Formula & Case & Theory & Result \\
\hline
atomic N adsorbed on Mo/N-terminated β-Mo2N(001) & - & rev-vdW-DF2 & shortest N-Mo distance (adsorbate N, surface Mo) 2.12 Å \\
NH$_{2}$ on (CH$_{3}$)$_{3}$CN-precovered Mo(110) (1.7 (CH$_{3}$)$_{3}$CN/nm²) & A = 1.75 nm² & rev-vdW-DF2 & shortest N-Mo distance (adsorbate N, surface Mo) 2.17 Å; N-H bond length of the adsorbed species 1.02 Å \\